rev-vdW-DF2 run on N2H4* → 2 NH2* on NH-precovered Ir(211) (9.1 NH/nm²), cell cross-section 1.09 nm^2 (remark: the barrier may be too high, as the path starts above the reactants' lowest state; the saddle has no imaginary mode on a rigid slab; the layer rearranges into a higher form than its reference, and a lower one may exist; the barrier may be too low, as DFT didn't follow the whole path) finished: nitrogen–nitrogen distance in the transition structure (bond being broken) = 2.17 Å, total net Bader charge of the adsorbed species in the TS geometry = -0.14 e, ΔZPE‡ (forward) = -0.14 eV